| compound | case | method | remark | segregation energy from the film's middle (negative if favorable) [eV per Al] |
|---|---|---|---|---|
| M-phase (P21/c) HfO$_{2}$ ($\bar{1}$11) film with 6 layers of metal ions and vacuum on both sides | bare, doped with 1 Al for Hf and 1 interstitial H per 44 Å² cell, dopants in the outermost cation layer | r2SCAN+rVV10 | this method missed its lab check | -1.322 |